Computed values

Sm2Sc2SnSiO (No. 12)
functional: r2SCAN
K0: 89 GPa

Fe5Ni6Ga (No. 164)
functional: r2SCAN
K0: 186 GPa

In2Se (P-3m1)
functional: r2SCAN+D4
K0: 34 GPa

CoZn3Ga (No. 166)
functional: r2SCAN
K0: 97 GPa

Sr2Ir3Ge3 (No. 193)
functional: r2SCAN+rVV10
K0: 89 GPa

alpha-MnS (Fm-3m)
functional: r2SCAN
K0: 84 GPa
lab value: bulk modulus 72 GPa (alabandite, powder, isothermal, static compression)

pyrochlore La2Hf2O7 (Fd-3m)
functional: r2SCAN
K0: 175 GPa

Nd7Pt3 (P63mc)
functional: r2SCAN
K0: 55 GPa

A15 V3Sb (No. 223)
functional: PBEsol
K0: 191 GPa

CdGe(SO4)2 (No. 12)
functional: r2SCAN
K0: 54 GPa

RuGaAl (No. 129)
functional: r2SCAN
K0: 183 GPa

TlIn2F7 (Immm)
functional: r2SCAN+rVV10
K0: 60 GPa

BaNiF6 (No. 166)
functional: r2SCAN+U
K0: 59 GPa

Ag2CoGeO4 (No. 7)
functional: r2SCAN+U
K0: 98 GPa

MnP-type PtSi
functional: r2SCAN
K0: 188 GPa

Ti3In2C2 (No. 164)
functional: r2SCAN
K0: 133 GPa

SrCa3O4 (Pm-3m)
functional: r2SCAN
K0: 110 GPa

SrMn2O8 (No. 70)
functional: r2SCAN+U
K0: 49 GPa

NiCo3Sn6Te6 (R-3)
functional: r2SCAN
K0: 76 GPa

KTh2Ga2Ge2N2 (R-3m)
functional: r2SCAN+rVV10
K0: 65 GPa

Cs2Sc6S9 (No. 162)
functional: r2SCAN
K0: 51 GPa

CdPd2Te6 (No. 12)
functional: r2SCAN+rVV10
K0: 59 GPa

Fe2NiPt2Cu (No. 43)
functional: r2SCAN
K0: 207 GPa

RbBa4Nb13O22 (No. 107)
functional: r2SCAN
K0: 179 GPa

K2Ni2O3 (I213)
functional: r2SCAN+U
K0: 37 GPa

cubic Zr2C, NSP calculation
functional: r2SCAN
K0: 133 GPa

Sr4Hf5N9 (No. 11)
functional: r2SCAN
K0: 156 GPa

Cu5ZnRuV6O23 (No. 4)
functional: r2SCAN+U+rVV10
K0: 79 GPa

Hf6BiN2 (No. 20)
functional: r2SCAN
K0: 152 GPa

BeSc2CO2 (No. 186)
functional: r2SCAN
K0: 171 GPa

Ti3BO (No. 63)
functional: r2SCAN
K0: 206 GPa

Mg5Tc2N8 (No. 6)
functional: r2SCAN
K0: 96 GPa